First-principles data

Sr₂Sn(001) [Pnma] on CaSnO₃(101̄4) [R3̄]
functional: r²SCAN+rVV10
work of separation per unit area: 1.41 J m-2
minimum interfacial distance: 2.45 Å
interface dipole: -0.753 eV

V(110) [Im3̄m] on ZnS(110) [F4̄3m]
functional: r²SCAN+rVV10
remark: this method failed a lab check: work of separation
work of separation per unit area: 2.52 J m-2

Si(111) [Fd3̄m] on Y₃TaO₇(110) [C222₁]
functional: r²SCAN+rVV10
work of separation per unit area: 2.15 J m-2
minimum interfacial distance: 1.68 Å
interface dipole: 1.33 eV

BaNbO₃(110) [Pm3̄m] on BaSnF₆(011̄2) [R3̄]
functional: r²SCAN+rVV10
remark: this method failed a lab check: work of separation
work of separation per unit area: 2.13 J m-2

ZrO₂(001) [P4₂/nmc] on Si(100) [Fd3̄m], lattice match 2
functional: r²SCAN+rVV10
work of separation per unit area: 1.34 J m-2
minimum interfacial distance: 1.71 Å
interface dipole: -0.510 eV

Pnma SnSe(100) on Immm CsS(011)
functional: r²SCAN+rVV10
work of separation per unit area: 0.303 J m-2
minimum interfacial distance: 3.42 Å
interface dipole: 1.21 eV

Pm-3m SrMg(110) on C2/c GdNbO4(110)
functional: r²SCAN+rVV10
remark: this method failed a lab check: work of separation
work of separation per unit area: 1.25 J m-2

BaF₂(110) [Fm3̄m] on AcOBr(001) [P4/nmm]
functional: r²SCAN+rVV10
work of separation per unit area: 0.221 J m-2
minimum interfacial distance: 3.27 Å
interface dipole: -0.535 eV

Ti(101̄0) [P6₃/mmc] on ZrO₂(110) [P2₁/c]
functional: r²SCAN+rVV10
remark: this method failed a lab check: work of separation
work of separation per unit area: 2.77 J m-2

GaSe(0001) [P6̄m2] on Si₃N₄(0001) [P6₃/m]
functional: r²SCAN+rVV10
work of separation per unit area: 0.413 J m-2
minimum interfacial distance: 2.73 Å
interface dipole: -1.43 eV

Ag₂SiS₃(101̄) [P2₁/c] on La₂O₃(0001) [P3̄m1]
functional: r²SCAN+rVV10
work of separation per unit area: 0.690 J m-2
minimum interfacial distance: 1.65 Å
interface dipole: 1.14 eV

ZnTe(110) [F4̄3m] on PbSe(110) [Fm3̄m], lattice match 3
functional: r²SCAN+rVV10
work of separation per unit area: 0.327 J m-2
minimum interfacial distance: 2.45 Å
interface dipole: 0.462 eV